First-principles data

Q: What does r²SCAN give for an In atom (bonded to 6 O; 3.91 Å from the defect) at an O vacancy holding one H (charge +1; as H on metal; the missing O was bonded to 3 Ga; nearest metals Ga at 1.8 Å, Ga at 1.8 Å, Ga at 2.2 Å, Ga at 3.5 Å and Ga at 3.9 Å) in amorphous ternary oxide containing indium and gallium in a mole ratio of 1 to 5 (remark: such values missed their lab check, which had only other elements; a learned potential made the glass; the sign means little, as η is near 1)?
A: The quadrupole coupling constant C_Q of ¹¹⁵In is 123 MHz and the asymmetry parameter η of the electric field gradient tensor is 0.90.

Q: What does HSE06 on r2SCAN geometries give for an In atom (with a share of the trapped electrons; neighbours O at 2.15, 2.20, 2.35 and 2.37 Å; nearest metal Zn at 2.88 Å; 1.84 Å from the defect) at an O vacancy (charge 0; the missing O was bonded to 2 In and 1 Zn; nearest metals Zn at 1.7 Å, In at 1.8 Å, In at 2.2 Å, Zn at 2.7 Å and Zn at 3.1 Å) in amorphous InGaZnO4 (remark: such values missed their lab check, which had only other elements; a learned potential made the glass)?
A: The quadrupole coupling constant C_Q of ¹¹⁵In is 302 MHz and the asymmetry parameter η of the electric field gradient tensor is 0.68.

Task: estimate the r2SCAN with semicore states result for an In atom (bonded to 6 O at 2.06 to 2.48 Å) in amorphous ternary oxide containing indium and gallium in a mole ratio of 3 to 1 (defect-free, quenched sample 4) (remark: such values missed their lab check, which had only other elements; a learned potential made the glass).
Answer: quadrupole coupling constant C_Q of ¹¹⁵In -238 MHz

Q: What does LAK on r2SCAN geometries give for an In atom (bonded to 5 O; to 6 O without the defect; 2.07 Å from the defect) at an O vacancy (charge 0; the missing O was bonded to 4 In; nearest metals In at 1.6 Å, In at 2.1 Å, In at 2.1 Å and In at 2.7 Å) in amorphous In2O3 (remark: such values missed their lab check, which had only other elements; a learned potential made the glass; it may ionize in a larger cell)?
A: The quadrupole coupling constant C_Q of ¹¹⁵In is -135 MHz.

Task: estimate the LAK on r2SCAN geometries result for an In atom (bonded to 5 O and 1 H; to 6 O without the defect; 2.17 Å from the defect) at an O vacancy holding one H (charge +1; as H on metal; the missing O was bonded to 2 In, 1 Ga and 1 Zn; nearest metals Ga at 1.9 Å, In at 2.4 Å, In at 2.5 Å, Zn at 2.6 Å and In at 3.4 Å) in amorphous In-Ga-Zn oxide (In:Ga:Zn = 3:1:1) (remark: such values missed their lab check, which had only other elements; a learned potential made the glass).
Answer: quadrupole coupling constant C_Q of ¹¹⁵In 213 MHz

Q: What does LAK on r2SCAN geometries give for an In atom (bonded to 5 O; 2.65 Å from the defect) at an O vacancy holding two H (charge +2; as one H on metal and a hydroxyl; the missing O was bonded to 3 In; nearest metals In at 2.1 Å, In at 2.1 Å, In at 2.3 Å, In at 3.4 Å and In at 3.6 Å) in amorphous ternary oxide containing indium and zinc in a mole ratio of 5 to 1 (remark: such values missed their lab check, which had only other elements; a learned potential made the glass; includes a lasting rearrangement of the glass)?
A: The quadrupole coupling constant C_Q of ¹¹⁵In is 251 MHz.

Q: What does HSE06 on r2SCAN geometries give for an In atom (bonded to 5 O; 2.87 Å from the defect) at interstitial H (charge -1; as H on metal; nearest metals In at 2.0 Å, In at 2.0 Å, Zn at 2.8 Å, In at 2.9 Å and In at 3.8 Å) in amorphous ternary oxide containing indium and zinc in a mole ratio of 1 to 1 (remark: such values missed their lab check, which had only other elements; a learned potential made the glass; usually not the lowest form at this charge)?
A: The quadrupole coupling constant C_Q of ¹¹⁵In is -150 MHz.

Q: What does HSE06 on r2SCAN geometries give for an In atom (bonded to 6 O; to 5 O without the defect; 2.94 Å from the defect) at an O vacancy (charge +2; the missing O was bonded to 4 In; nearest metals In at 2.1 Å, In at 2.3 Å, In at 2.7 Å, In at 2.9 Å and In at 3.2 Å) in non-crystalline In–Ga–Zn oxide with [In]:[Ga]:[Zn] = 10:1:1 (remark: such values missed their lab check, which had only other elements; a learned potential made the glass)?
A: The quadrupole coupling constant C_Q of ¹¹⁵In is -233 MHz.

Task: estimate the r²SCAN result for an In atom (bonded to 6 O at 2.11 to 2.32 Å) in non-crystalline In–Ga–Zn oxide with [In]:[Ga]:[Zn] = 3:1:2 (defect-free, quenched sample 5) (remark: such values missed their lab check, which had only other elements; a learned potential made the glass).
Answer: quadrupole coupling constant C_Q of ¹¹⁵In 123 MHz and asymmetry parameter η of the electric field gradient tensor 0.48

Task: estimate the HSE06 on r2SCAN geometries result for an In atom (bonded to 5 O; 3.94 Å from the defect) at an O vacancy holding one H (charge -1; as H on metal; the missing O was bonded to 3 In and 1 Zn; nearest metals Zn at 1.8 Å, In at 1.8 Å, In at 2.2 Å, Zn at 2.9 Å and In at 3.2 Å) in amorphous ternary oxide containing indium and zinc in a mole ratio of 2 to 1 (remark: such values missed their lab check, which had only other elements; a learned potential made the glass; it may ionize in a larger cell; metals trap two of the electrons, and in HSE06 such forms are almost never as stable as charge +1).
Answer: quadrupole coupling constant C_Q of ¹¹⁵In 342 MHz

Task: estimate the LAK on r2SCAN geometries result for an In atom (bonded to 5 O; 3.39 Å from the defect) at an O vacancy (charge 0; the missing O was bonded to 2 In and 1 Ga; nearest metals In at 1.7 Å, In at 1.7 Å, Ga at 2.6 Å, Ga at 3.1 Å and Ga at 3.3 Å) in amorphous ternary oxide containing indium and gallium in a mole ratio of 2 to 1 (remark: such values missed their lab check, which had only other elements; a learned potential made the glass; it may ionize in a larger cell).
Answer: quadrupole coupling constant C_Q of ¹¹⁵In 300 MHz

Q: What does r²SCAN give for an In atom (bonded to 5 O at 2.07 to 2.23 Å) in amorphous In-Ga-Zn oxide (In:Ga:Zn = 4:2:3) (defect-free, quenched sample 2) (remark: such values missed their lab check, which had only other elements; a learned potential made the glass; the sign means little, as η is near 1)?
A: The quadrupole coupling constant C_Q of ¹¹⁵In is -162 MHz and the asymmetry parameter η of the electric field gradient tensor is 0.98.

Task: estimate the r²SCAN result for an In atom (bonded to 5 O; to 6 O without the defect; 2.82 Å from the defect) at an O vacancy (charge +2; the missing O was bonded to 3 In and 1 Ga; nearest metals In at 2.2 Å, In at 2.4 Å, Ga at 2.6 Å, In at 2.8 Å and In at 3.8 Å) in non-crystalline In–Ga–Zn oxide with [In]:[Ga]:[Zn] = 4:1:1 (remark: such values missed their lab check, which had only other elements; a learned potential made the glass).
Answer: quadrupole coupling constant C_Q of ¹¹⁵In 197 MHz and asymmetry parameter η of the electric field gradient tensor 0.40

Q: What does HSE06 on r2SCAN geometries give for an In atom (bonded to 5 O; 3.51 Å from the defect) at interstitial H (charge +1; as a hydroxyl; nearest metals Ga at 2.4 Å, Zn at 2.8 Å, In at 2.8 Å, In at 3.4 Å and In at 3.5 Å) in non-crystalline In–Ga–Zn oxide with [In]:[Ga]:[Zn] = 2:3:1 (remark: such values missed their lab check, which had only other elements; a learned potential made the glass)?
A: The quadrupole coupling constant C_Q of ¹¹⁵In is -159 MHz.

Q: What does r²SCAN give for an In atom (bonded to 6 O at 2.06 to 2.61 Å) in non-crystalline In–Ga–Zn oxide with [In]:[Ga]:[Zn] = 5:1:3 (defect-free, quenched sample 3) (remark: such values missed their lab check, which had only other elements; a learned potential made the glass)?
A: The quadrupole coupling constant C_Q of ¹¹⁵In is -274 MHz and the asymmetry parameter η of the electric field gradient tensor is 0.74.

Task: estimate the r²SCAN result for an In atom (bonded to 5 O; to 6 O without the defect; 2.88 Å from the defect) at interstitial H (charge -1; as H on metal; nearest metals In at 1.9 Å, In at 2.0 Å, Zn at 2.8 Å, In at 2.9 Å and Ga at 3.2 Å) in non-crystalline In–Ga–Zn oxide with [In]:[Ga]:[Zn] = 1:4:1 (remark: such values missed their lab check, which had only other elements; a learned potential made the glass; usually not the lowest form at this charge).
Answer: quadrupole coupling constant C_Q of ¹¹⁵In -191 MHz and asymmetry parameter η of the electric field gradient tensor 0.38

Task: estimate the HSE06 on r2SCAN geometries result for an In atom (bonded to 5 O; 2.78 Å from the defect) at interstitial H (charge -1; as a hydroxyl; nearest metals In at 2.6 Å, In at 2.6 Å, In at 2.8 Å, Zn at 3.1 Å and In at 3.2 Å) in non-crystalline In–Ga–Zn oxide with [In]:[Ga]:[Zn] = 2:2:1 (remark: such values missed their lab check, which had only other elements; a learned potential made the glass; metals trap two of the electrons, and in HSE06 such forms are almost never as stable as charge +1; includes a lasting rearrangement of the glass).
Answer: quadrupole coupling constant C_Q of ¹¹⁵In 76 MHz

Task: estimate the LAK on r2SCAN geometries result for an In atom (bonded to 6 O; 3.72 Å from the defect) at an O vacancy (charge 0; the missing O was bonded to 1 In, 1 Ga and 1 Zn; nearest metals Ga at 1.5 Å, Zn at 1.7 Å, In at 2.4 Å, Zn at 3.2 Å and In at 3.7 Å) in amorphous In-Ga-Zn oxide (In:Ga:Zn = 5:1:6) (remark: such values missed their lab check, which had only other elements; a learned potential made the glass; the sign means little, as η is near 1).
Answer: quadrupole coupling constant C_Q of ¹¹⁵In 203 MHz

Task: estimate the r²SCAN result for an In atom (bonded to 5 O at 2.06 to 2.19 Å) in non-crystalline In–Ga–Zn oxide with [In]:[Ga]:[Zn] = 2:1:1 (defect-free, quenched sample 5) (remark: such values missed their lab check, which had only other elements; a learned potential made the glass).
Answer: quadrupole coupling constant C_Q of ¹¹⁵In 294 MHz and asymmetry parameter η of the electric field gradient tensor 0.43

Q: What does r2SCAN with semicore states give for an In atom (bonded to 5 O at 2.10 to 2.18 Å) in amorphous In-Zn oxide (In:Zn = 1:3) (defect-free, quenched sample 3) (remark: such values missed their lab check, which had only other elements; a learned potential made the glass)?
A: The quadrupole coupling constant C_Q of ¹¹⁵In is 234 MHz.

Q: What does HSE06 on r2SCAN geometries give for an In atom (bonded to 6 O at 2.07 to 2.60 Å) in amorphous In-Zn oxide (In:Zn = 1:2) (defect-free, quenched sample 1) (remark: such values missed their lab check, which had only other elements; a learned potential made the glass)?
A: The quadrupole coupling constant C_Q of ¹¹⁵In is 364 MHz.